Task: estimate the hybrid DFT (HSE06) result for an osmium substitutional on aluminum in wurtzite aluminum nitride (charge -2, spin 3/2, about C3v symmetry, nucleus: N with 3 Al at 1.82 Å and 1 Os at 2.10 Å, 2.1 Å from the atom with the most spin).
Answer: nitrogen-14 hyperfine interaction tensor eigenvalue closest to zero 0.94 MHz, principal component of A(¹⁴N) with the second-largest magnitude 0.94 MHz, largest-magnitude principal component of the nitrogen-14 hyperfine interaction -1.68 MHz and core contribution to A_iso(¹⁴N) -0.77 MHz